{"compound": "CoNi₂Fe", "space_group": "P4/mmm", "method": "r2SCAN", "remark": "doubtful: it includes the strain energy of another functional's geometry", "Ni₃Fe–Co₃Fe mixing energy (Pm3̄m endmembers as reference) [meV/atom]": -11.71}